DFT results

HISS predicts that N on O's site next to interstitial H in monoclinic HfO2 [P21/c] (on the O site with 3 Hf neighbours at a mean 2.08 Å, net spin 0 μB at charge +2 and 1 μB at charge +1) (remark: one charge is never the lowest (negative U)) has a ΔQ (+2/+1) of 4.72 amu^½ Å and a maximum atomic displacement between charge states +2 and +1 of 0.61 Å.